First-principles data

Hf$_2$WB$_2$ in P4/mbm
functional: vdW-DF-cx
density of states within about 0.2 eV of the Fermi level: 0.445 states/eV per atom

NiAu$_3$ in I4/mmm
functional: WC
density of states within about 0.2 eV of the Fermi level: 0.599 states/eV per atom
mean Fermi velocity: 5.303 10⁵ m/s